First-principles data

With HSE06 on r²SCAN geometries, we obtain for an O atom (bonded to 2 In and 1 Zn; 3.28 Å from the defect) at an O vacancy holding one H (charge -1; as H on metal; the missing O was bonded to 1 In, 1 Ga and 2 Zn; nearest metals Ga at 1.7 Å, Zn at 1.9 Å, In at 2.4 Å, Zn at 2.5 Å and Ga at 3.5 Å) in amorphous InGaZnO$_4$ cooled from the melt at 3 K/ps (remark: such values missed their lab check; a learned potential made the glass; it may ionize in a larger cell; metals trap two of the electrons, and in HSE06 such forms are almost never as stable as charge +1) a ¹⁷O QCC (C_Q) of 5.78 MHz.